With DFT-PBE, we obtain for ordered Hf0.75Zr0.25O2 (P-42m, No. 111) (-0.5% [001] uniaxial strain) a lattice constant a of 5.090 Å, a lattice constant c of 5.216 Å, a density of 9.275 g/cm³, a mean distance to the nearest neighbour of 2.065 Å, a shortest distance from O to its first shell of neighbours of 2.058 Å and a longest distance from O to its first shell of neighbours of 2.087 Å.
With DFT-PBE, we obtain for NbO5Ta (Pm, No. 6) ((010) plane strained biaxially by +1%) a lattice constant a of 3.905 Å, a lattice constant b of 3.871 Å, a lattice constant c of 6.908 Å, a density of 5.850 g/cm³, a mean distance to the nearest neighbour of 1.932 Å and a shortest distance from Nb to its first shell of neighbours of 1.881 Å.